molybdenum diffusion along the Σ5 (210)[001] symmetric tilt grain boundary in fcc rhodium
functional: r2SCAN meta-GGA
remark: this method missed its lab check
migration energy of the Mo–vacancy pair on Rh sites along [001]: 1.29 eV
migration energy of the Mo–vacancy pair on Rh sites along [1-20]: 1.57 eV
migration energy of the Mo interstitial or interstitialcy along [001]: 0.96 eV
migration energy of the Mo interstitial or interstitialcy along [1-20]: 1.29 eV

in-plane Mo diffusion at the Rh(111)/TiN(111) coincidence interface (N-terminated TiN), 16:13 supercell match, relative rotation 13.9°, with the strain (-0.4% and -0.4%) applied to TiN
functional: DFT (PBEsol)
remark: the same calculation in r2SCAN missed its lab check; an idealized interface
migration energy of the Mo–vacancy pair on Rh sites along [-101]: 2.65 eV
migration energy of the Mo–vacancy pair on Rh sites along [1-21]: 2.65 eV